Computed values

r²SCAN+U gives Li2FeO3 (space group #70) a ΔHf of -1.85 eV per atom. DFT-r2SCAN gives Gd3Ru (space group #62) a ΔHf of -0.23 eV per atom. r²SCAN+U gives Fe7O8 (space group #2) a ΔHf of -1.47 eV per atom. r²SCAN+D4 predicts that trifluorosilane (SiHF3) (space group #12) has a ΔHf of -2.54 eV per atom. DFT-r2SCAN predicts that AgLaO2 (space group #194) has a ΔHf of -2.37 eV per atom. r²SCAN+rVV10 predicts that CsTlTe2 (space group #140) has a ΔHf of -0.70 eV per atom. r²SCAN+rVV10 gives copper(II) perrhenate (CuRe2O8) (space group #12) a ΔHf of -1.54 eV per atom. DFT-r2SCAN predicts that Mn2RhBe3 (space group #194) has a ΔHf of -0.35 eV per atom. PBE+U gives LiMn2F6 (space group Pc) a ΔHf of -2.96 eV per atom. DFT-r2SCAN predicts that Li9Ta3N8 (space group #164) has a ΔHf of -1.01 eV per atom. DFT-r2SCAN gives SrLaVTcO6 (space group #7) a ΔHf of -2.86 eV per atom. DFT-r2SCAN gives Cr2Ir3 (space group #164) (non-spin-polarized) a ΔHf of 0.01 eV per atom. DFT-PBE gives BaRh4B4 (space group #86) a ΔHf of -0.41 eV per atom. r²SCAN+rVV10 gives KCuRu2O6 (space group #12) a ΔHf of -1.17 eV per atom. DFT-HSE06 predicts that monoclinic PrNiO3 has a ΔHf of -2.30 eV per atom. DFT-r2SCAN predicts that calcite-type scandium borate (space group #167) has a ΔHf of -3.27 eV per atom. r²SCAN+rVV10 predicts that Lu2HgTe4 (space group P2/m) has a ΔHf of -1.05 eV per atom. DFT-r2SCAN gives Al2CrSe4 (space group I-4) a ΔHf of -0.86 eV per atom. r²SCAN+U+rVV10 gives dimanganese trioxide (Mn2O3) (space group #148) a ΔHf of -1.99 eV per atom. When Mn2O3 (phase not stated) is measured, the formation enthalpy is -971 kJ/mol, or -2.01 eV/atom (298 K). DFT-r2SCAN gives V2TcSi (space group #131) a ΔHf of -0.60 eV per atom. DFT-r2SCAN gives hieratite (potassium silicofluoride) a ΔHf of -3.42 eV per atom. As measured, it has a formation enthalpy of -2956 kJ/mol, or -3.4041 eV/atom (298 K). DFT-PBE predicts that perovskite lanthanum tantalum oxynitride (space group #74) has a ΔHf of -1.92 eV per atom. r²SCAN+U predicts that Mn2OF2 (space group #9) has a ΔHf of -2.51 eV per atom. r²SCAN+U+rVV10 predicts that TiVO3 (space group R3c) has a ΔHf of -2.90 eV per atom.